Within r2SCAN+rVV10, orthorhombic Hf2TiNi4Ge4 [Immm] (+0.8% uniaxial strain along [010]) is found to have a volume of 14.3 Å³ per atom.
Within r2SCAN+D4, β-acetonitrile (C2H3N) [Cmc21] (at 1 GPa) is found to have a calculated smallest direct gap of 6.927 eV.